{"compound": "Mg2AuZn", "space_group": "Cmcm", "method": "r2SCAN", "states at Fermi level with spin-orbit coupling [per eV per atom]": 0.24}
{"compound": "BaBiO3", "space_group": "Imma", "method": "r2SCAN", "states at Fermi level with spin-orbit coupling [per eV per atom]": 0.18}
{"compound": "Y2Sn5", "space_group": "Pmmn", "method": "r2SCAN", "states at Fermi level with spin-orbit coupling [per eV per atom]": 0.38}
{"compound": "Rb2MnI6", "space_group": "Fm-3m", "method": "r2SCAN+U+rVV10", "states at Fermi level with spin-orbit coupling [per eV per atom]": 0.59}
{"compound": "La6SnP2Se3", "space_group": "C2/m", "method": "r2SCAN+rVV10", "states at Fermi level with spin-orbit coupling [per eV per atom]": 0.35}
{"compound": "Sc2Sn3Bi", "space_group": "I41/amd", "method": "r2SCAN", "states at Fermi level with spin-orbit coupling [per eV per atom]": 0.37}
{"compound": "Na3PtH4", "space_group": "Cmcm", "method": "r2SCAN", "states at Fermi level with spin-orbit coupling [per eV per atom]": 0.10, "cohesive energy with spin-orbit coupling [eV/atom]": 2.60}
{"compound": "Pd8Bi2S", "space_group": "Immm", "method": "r2SCAN", "states at Fermi level with spin-orbit coupling [per eV per atom]": 0.49}
{"compound": "MnTeS", "space_group": "P2/m", "method": "r2SCAN+rVV10", "states at Fermi level with spin-orbit coupling [per eV per atom]": 0.31}
{"compound": "Ag2InSiTe4", "space_group": "Fmm2", "method": "r2SCAN+rVV10", "states at Fermi level with spin-orbit coupling [per eV per atom]": 0.19}
{"compound": "ScIrPdAl", "space_group": "F-43m", "method": "r2SCAN", "states at Fermi level with spin-orbit coupling [per eV per atom]": 0.47}
{"compound": "MgNiAu2", "space_group": "I-4m2", "method": "r2SCAN", "states at Fermi level with spin-orbit coupling [per eV per atom]": 0.36}
{"compound": "Zr10AuBi6", "space_group": "P-31m", "method": "r2SCAN", "states at Fermi level with spin-orbit coupling [per eV per atom]": 0.68}
{"compound": "Ba2ScSnSe5", "space_group": "Cmc21", "method": "r2SCAN+rVV10", "states at Fermi level with spin-orbit coupling [per eV per atom]": 0.33}
{"compound": "TaFeRuIr", "space_group": "Pmmm", "method": "r2SCAN", "states at Fermi level with spin-orbit coupling [per eV per atom]": 0.61, "cohesive energy with spin-orbit coupling [eV/atom]": 6.53}
{"compound": "La4Au3Sb8", "space_group": "P-4m2", "method": "r2SCAN+rVV10", "states at Fermi level with spin-orbit coupling [per eV per atom]": 0.30}
{"compound": "K2PuHfS4", "space_group": "P2/m", "method": "r2SCAN", "states at Fermi level with spin-orbit coupling [per eV per atom]": 0.70}
{"compound": "VPd12Au3", "space_group": "P4/mmm", "method": "r2SCAN", "states at Fermi level with spin-orbit coupling [per eV per atom]": 1.22}
{"compound": "CaMgIr2Ga2", "space_group": "P-3m1", "method": "r2SCAN", "states at Fermi level with spin-orbit coupling [per eV per atom]": 0.33}
{"compound": "Yb2ZnOsO6", "space_group": "C2/m", "method": "r2SCAN", "states at Fermi level with spin-orbit coupling [per eV per atom]": 1.00}
{"compound": "VPdAu", "space_group": "C2/c", "method": "r2SCAN", "states at Fermi level with spin-orbit coupling [per eV per atom]": 0.55}
{"compound": "Ir3Zn5", "space_group": "I4/mmm", "method": "r2SCAN", "states at Fermi level with spin-orbit coupling [per eV per atom]": 0.26, "cohesive energy with spin-orbit coupling [eV/atom]": 3.52}
{"compound": "Ta3Te2S4", "space_group": "P3m1", "method": "r2SCAN+rVV10", "states at Fermi level with spin-orbit coupling [per eV per atom]": 0.83}
{"compound": "SrAuZn", "space_group": "P-6m2", "method": "r2SCAN", "states at Fermi level with spin-orbit coupling [per eV per atom]": 0.51}